{"formula": "Ta₂AlLaO₈", "sg": "C2", "case": "biaxial ε_∥ = +1%, (100) plane", "xc": "PBE", "remark": "doubtful", "orientationally averaged effective hole mass (harmonic average) [m0]": 2.850}
{"formula": "Ba3Ti2SnO9", "sg": "Pmm2", "xc": "PBE", "orientationally averaged effective hole mass (harmonic average) [m0]": 1.130}
{"formula": "SnCdSTe", "sg": "R3m", "xc": "TPSS", "orientationally averaged effective hole mass (harmonic average) [m0]": 0.479}
{"formula": "titanium dioxide", "sg": "P3₁21", "case": "-0.5% axial strain in the [0001] direction", "xc": "PBE", "remark": "doubtful", "orientationally averaged effective hole mass (harmonic average) [m0]": 1.689, "experiment": "unstrained TiO2 (anatase, I41/amd): hole mass 0.8 m_e"}
{"formula": "Ge2As2Te5", "sg": "P-3m1", "xc": "r2SCAN+rVV10", "orientationally averaged effective hole mass (harmonic average) [m0]": 0.124}
{"formula": "aluminum tantalate", "sg": "Cm", "case": "in the unit cell of VTaO₄", "xc": "PBEsol", "remark": "doubtful", "orientationally averaged effective hole mass (harmonic average) [m0]": 1.265}
{"formula": "HfSiN2O", "sg": "P21", "case": "on the lattice of GeSiN2O", "xc": "LDA+U", "orientationally averaged effective hole mass (harmonic average) [m0]": 1.422}
{"formula": "Ge₃Si₃N₈", "sg": "R3", "xc": "PBE", "remark": "doubtful", "orientationally averaged effective hole mass (harmonic average) [m0]": 1.524}
{"formula": "ZnCdMg₆Se₈", "sg": "Cmmm", "case": "biaxial ε_∥ = -0.5%, (100) plane", "xc": "LDA", "remark": "doubtful: the gap is so narrow that the bands may be inverted", "orientationally averaged effective hole mass (harmonic average) [m0]": 0.409}
{"formula": "AlGa₃P₄", "sg": "Pmm2", "case": "-1% axial strain in the [001] direction", "xc": "PBE", "orientationally averaged effective hole mass (harmonic average) [m0]": 0.242, "strain energy [meV per atom]": 0.655, "uniaxial stress (tension positive) [GPa]": -0.924}
{"formula": "FeS2", "sg": "Pnnm", "case": "on the lattice of FeSe2", "xc": "r2SCAN", "orientationally averaged effective hole mass (harmonic average) [m0]": 1.226}
{"formula": "SnSi6C7", "sg": "R3m", "case": "+2% biaxial strain in the (0001) plane, other dimensions held", "xc": "r2SCAN", "orientationally averaged effective hole mass (harmonic average) [m0]": 0.614, "strain energy [meV per atom]": 14.63, "average in-plane stress (σ_xx + σ_yy)/2 (tensile > 0) [GPa]": 10.22}
{"formula": "Janus SnSSe", "xc": "LDA", "orientationally averaged effective hole mass (harmonic average) [m0]": 0.605}
{"formula": "Ga₃InSe₄", "sg": "P3m1", "case": "biaxial ε_∥ = -0.5%, (0001) plane", "xc": "PBE+D3(BJ)", "orientationally averaged effective hole mass (harmonic average) [m0]": 0.192, "strain energy [meV per atom]": 0.464, "average in-plane stress (σ_xx + σ_yy)/2 (tensile > 0) [GPa]": -0.511}
{"formula": "Te6O11Br2", "sg": "Cmcm", "xc": "r2SCAN", "orientationally averaged effective hole mass (harmonic average) [m0]": 1.111}
{"formula": "MgGeO₂", "sg": "Amm2", "xc": "PBE+D3(BJ)", "orientationally averaged effective hole mass (harmonic average) [m0]": 0.502}
{"formula": "magnesium oxide", "xc": "WC", "orientationally averaged effective hole mass (harmonic average) [m0]": 0.857}
{"formula": "Zn₂Mg₃O₅", "sg": "C2/m", "case": "biaxial ε_∥ = -1.6%, (001) plane", "xc": "PBE+D4", "remark": "doubtful", "orientationally averaged effective hole mass (harmonic average) [m0]": 1.025}
{"formula": "BN", "sg": "P63/mmc", "case": "+3.6% biaxial strain in the (0001) plane, other dimensions held", "xc": "non-SCC DFTB+LJ (tight binding)", "remark": "doubtful", "orientationally averaged effective hole mass (harmonic average) [m0]": 1.123}
{"formula": "SnTiSr₂O₆", "sg": "I4/m", "case": "in the unit cell of Sr₂ZrSnO₆", "xc": "PBE", "remark": "doubtful", "orientationally averaged effective hole mass (harmonic average) [m0]": 1.780}
{"formula": "BaFCl", "sg": "P4/nmm", "case": "biaxial ε_∥ = -1.5%, (100) plane", "xc": "AM05", "orientationally averaged effective hole mass (harmonic average) [m0]": 1.443, "strain energy [meV per atom]": 2.667, "average in-plane stress (σ_xx + σ_yy)/2 (tensile > 0) [GPa]": -1.250}
{"formula": "BaTe2", "sg": "I4/mcm", "case": "+2% biaxial strain in the (001) plane", "xc": "PBEsol", "orientationally averaged effective hole mass (harmonic average) [m0]": 0.387, "strain energy [meV per atom]": 5.501, "average in-plane stress (σ_xx + σ_yy)/2 (tensile > 0) [GPa]": 1.186}
{"formula": "Ga₃GdO₆", "sg": "Cm", "case": "in the unit cell of InGa₃O₆", "xc": "rSCAN", "orientationally averaged effective hole mass (harmonic average) [m0]": 1.313, "maximum atom-resolved spin moment [Bohr magnetons]": 6.744}
{"formula": "Zn₇MgS₆Se₂", "sg": "P3m1", "case": "biaxial ε_∥ = -3%, (0001) plane", "xc": "r2SCAN", "orientationally averaged effective hole mass (harmonic average) [m0]": 0.437, "strain energy [meV per atom]": 18.36, "average in-plane stress (σ_xx + σ_yy)/2 (tensile > 0) [GPa]": -4.785}
{"formula": "germanium difluoride", "sg": "P2₁2₁2₁", "xc": "GLLB-SC", "orientationally averaged effective hole mass (harmonic average) [m0]": 1.977}
{"formula": "K6ZnS4", "sg": "P63mc", "case": "+1.5% uniaxial strain along [11-20]", "xc": "r2SCAN", "remark": "doubtful", "orientationally averaged effective hole mass (harmonic average) [m0]": 1.552}
{"formula": "AlGaSc₂O₆", "sg": "Cm", "xc": "PBE", "remark": "doubtful", "orientationally averaged effective hole mass (harmonic average) [m0]": 2.159}
{"formula": "Sc₂CdO₄", "sg": "Fd3̄m", "xc": "PBEsol", "remark": "doubtful", "orientationally averaged effective hole mass (harmonic average) [m0]": 0.867}
{"formula": "ZnK₄P₂", "sg": "C222₁", "case": "(001) in-plane biaxial strain of +4.5%, no out-of-plane cell relaxation", "xc": "TPSS", "remark": "doubtful", "orientationally averaged effective hole mass (harmonic average) [m0]": 1.478}
{"formula": "AlInN₂", "sg": "R3m", "case": "+1.6% axial strain in the [0001] direction", "xc": "revTPSS", "remark": "doubtful: the gap is so narrow that the bands may be inverted", "orientationally averaged effective hole mass (harmonic average) [m0]": 0.173}
{"formula": "BaSnF6", "sg": "R-3", "case": "+0.75% biaxial strain in the (0001) plane", "xc": "PBE", "remark": "doubtful", "orientationally averaged effective hole mass (harmonic average) [m0]": 4.635}
{"formula": "PbSiO4", "sg": "C2221", "xc": "PBE", "remark": "doubtful", "orientationally averaged effective hole mass (harmonic average) [m0]": 3.709}